adsorbate-free TiN(100) versus a-Si3N4 with coverages of 4.3 NH2 nm⁻² and 4.3 NH nm⁻², initial uptake of bis(ethylcyclopentadienyl)ruthenium after the inhibitor 1,3-dimethylimidazol-2-ylidene (100 Pa; a layer with a one-molecule gap in each cell wherever it stays), precursor at 10 Pa / transition-state theory on r2SCAN+rVV10 (no better than guessing on published processes) (remark: this method missed its lab check on sticking probabilities; first steps on ideal surfaces, not a film's selectivity; one patch of a glass that a learned potential made; the slab has a lower form; this approach missed its lab check on selectivity; uptake on Si3N4 is rough; uptake on TiN(100) is rough) / log₁₀ of the uptake-rate ratio of TiN(100) to Si3N4 at 250 °C 7.2 / log₁₀ of the uptake-rate ratio of TiN(100) to Si3N4 at 350 °C 6.2